elementary step *SiH → *H + *Si on Rh(100) | harmonic transition-state theory on RPBE//rev-vdW-DF2 (remark: the saddle is mainly another motion than the bond's breaking) | base-10 logarithm of the forward reaction rate constant in s⁻¹ at 200 °C 7.0 | base-10 logarithm of the forward reaction rate constant in s⁻¹ at 300 °C 8.1 | base-10 logarithm of the forward reaction rate constant in s⁻¹ at 400 °C 8.9 | log₁₀(k_−1/s⁻¹), reverse step, per site with θ = 1 for each reacting adsorbate, T = 300 °C 6.8
the reaction Ru(C6H6)(chd)* + O* → Ru(C6H6)* + cyclo[CH(O)CH2CH2CHCHCH]* on Ru(10-11), chd: 1,3-cyclohexadiene | harmonic transition-state theory on optB88-vdW//rev-vdW-DF2 (remark: the same calculation in rev-vdW-DF2 missed its lab check on barriers; the path may rise further; only an estimate, as no saddle converged) | log₁₀(k_1/s⁻¹), forward step, per site with θ = 1 for each adsorbed reactant, T = 200 °C -1.2 | log₁₀(k_1/s⁻¹), forward step, per site with θ = 1 for each adsorbed reactant, T = 300 °C 1.3 | log₁₀(k_1/s⁻¹), forward step, per site with θ = 1 for each adsorbed reactant, T = 400 °C 3.2